Computed values

| compound | symmetry | case | theory | remark | electron band mass [m_e] |
|---|---|---|---|---|---|
| monoclinic TaVMoO8 | #8 | -3% (100) biaxial strain | PBEsol | - | 1.14 |
| cubic RbPbI3 | - | using the CsPbI3 cell parameters | AM05 | - | 0.17 |
| trigonal ScGe2SbS5 | #156 | - | LDA | doubtful | 0.73 |
| ordered In0.5Ga0.5S | - | 2D form | PW91 | - | 0.24 |